DFT results

ordered In0.5Al0.5P (P3m1, No. 156) by r²SCAN → bulk modulus B 78 GPa
B1 zinc selenide by PBEsol → bulk modulus B 83 GPa; vs expt.: ZnSe (F-43m): bulk modulus 59 GPa (polycrystal, 298 K)
ordered Sn0.25Ge0.375Si0.375 (P3m1, No. 156) by PBEsol → bulk modulus B 65 GPa
AgAuS (Cmcm, No. 63) by PBE+D3(BJ) → bulk modulus B 44 GPa